DFT results

| compound | space group | functional | remark | result |
|---|---|---|---|---|
| Mg3AlP3 | R3m, rhombohedral | r²SCAN | - | theoretical E_g 2.1 eV |
| Ba2H2Te | P-3m1, trigonal | r²SCAN | - | cell volume per atom 31 A^3/atom |
| 1.15 µm of Al3InP4, doped to 1e15 cm⁻³ | - | VASP (PBE) | - | voltage at breakdown 69.3 V; threshold for impact ionisation by electrons 2.89 eV; drift velocity of electrons at breakdown 0.687 10⁷ cm/s |
| GeO2 doped to 10^15 cm⁻³ with aluminum, grown at 1200 °C in 10^0 bar of hydrogen with the anion chemical potential a fraction 1 of the way from the anion-poor to the anion-rich limit, and subsequently annealed at 1000 °C | - | VASP (PBEsol) | hydrogen from H2 or its compound with the anion, whichever gives it the lower chemical potential | acceptor ionization energy 0.112 eV |
| Si(C(C(F)(F)F)(C(F)(F)F)C(F)(F)F)Cl3, 300 °C | - | B3LYP-D3(BJ) energies with OrbMol vibrations in transition-state theory and a hole-coating simulation | - | log10 of the fractional coverage of the slower surface -4.28 |
| Ge incorporated in Si(001) at ε = +1% under Sb exposure with Δμ(Sb) = −0.2 eV | - | Our DFT code (LDA) | - | chemical potential at which the surface clears -0.925 eV; distance in chemical potential to a phase boundary 0.73 eV; energy of segregation -0.0535 eV |
| KNbTe2 | P63/mmc | HSE | - | theoretical E_g 1.0 eV |
| ZnIr2Se4 | Fd-3m, cubic | GGA-PBEsol | - | enthalpy of formation -0.4 eV per atom |
| InP co-doped with 10^19.25 cm⁻³ Mg and 10^20.3 cm⁻³ Sb and grown at 1000 °C with an anion share of 0.65 | - | VASP (PBEsol with hybrid band edges) | - | log10 of the free hole concentration p in cm⁻³ 18.30; decimal logarithm of the solubility in atoms per cubic centimetre 19.32; supersaturation in energy terms -0.0142 eV |
| crystal of CuI grown at anion share 0.75 and a temperature of 190 °C, with sodium doping of 10^16.5 per cm³ | - | HSE (33% exact exchange) defect energies in mass action | - | log10 of the free hole concentration p in cm⁻³ 19.84; decimal logarithm of the solubility in atoms per cubic centimetre 12.00; supersaturation in energy terms 0.414 eV |
| Pr6O6S5 | Amm2, orthorhombic | HSE | 4f levels left out | theoretical E_g^dir 2.82 eV |
| AcSBr | Pca21, orthorhombic | r²SCAN+rVV10 | - | net magnetic moment μ 0.0 μB/atom |